Computed values

[r²SCAN+U+rVV10] CuMn2O6 (space group P-31m): unscreened free-carrier plasma energy ħω_p = 2.32 eV, unscreened plasma energy (minimum over polarisation directions) = 1.79 eV, first (lowest) plasmon energy = 9.22 eV, solar-weighted absorptance of an optically thick sample = 69 %, luminous transmittance T_lum for a 10 nm thin film = 55 %, hyperbolic bandwidth = 0.00 eV
[r²SCAN] LaYCuAg (space group P4mm): mean La Bader volume = 24.8 Å3, mean Y Bader volume = 16.8 Å3, mean Cu Bader volume = 25.1 Å3, mean Ag Bader volume = 29.3 Å3
[r²SCAN] Zr3AuP (space group Cmcm): interband ε2 at 3 eV = 9.5, interband ε2 at 5 eV = 8.2
[HSE] Cs3Ho2Br9 (space group R-3c) (remark: 4f levels left out): calculated direct gap Eg^dir = 5.21 eV
[r²SCAN shifted to the HSE06 gap] olivine-type NaSmGeO4 (remark: 4f levels left out): lowest photon energy with direct absorption coefficient α_dir ≥ 1 μm⁻¹ = 5.68 eV, calculated onset–gap separation (E_onset − E_gap) = 0.30 eV, lowest photon energy with direct absorption coefficient α_dir ≥ 10 μm⁻¹ = 6.48 eV, optical absorption coefficient for vertical transitions at a wavelength of 589 nm = 0.00 per μm, ideal solar cell efficiency for a 0.5 μm thick absorber with direct absorption only = 0.0 %
[r²SCAN+rVV10] Cu2PdF8 (space group C2/m): enthalpy of formation = -1.61 eV/atom
[r²SCAN] La3Ni2PtSn3 (space group P-62m): stiffness matrix element C11 = 141 GPa, stiffness matrix element C12 = 45.9 GPa, stiffness matrix element C13 = 73.0 GPa, stiffness matrix element C33 = 151 GPa, stiffness matrix element C44 = 53.5 GPa
[r²SCAN] EuZrS3 (space group Pnma): unscreened free-carrier plasma energy ħω_p = 0.48 eV, unscreened plasma energy (minimum over polarisation directions) = 0.14 eV, first (lowest) plasmon energy = 17.93 eV, solar-weighted absorptance of an optically thick sample = 74 %, luminous transmittance T_lum for a 10 nm thin film = 72 %, hyperbolic bandwidth = 0.00 eV
[r²SCAN+U] CuCr2O4H (space group P-6m2): volume per atom = 9.7 Å^3/atom
[r²SCAN] Ti6Bi2P (space group P-62m): bulk elastic modulus = 116 GPa
[r²SCAN] Sc4FeRu (space group P4/mmm): D_calc = 4.76 g/cm^3
[r²SCAN] Ba4SrCa4 (space group I4/mmm): enthalpy of formation = 0.03 eV/atom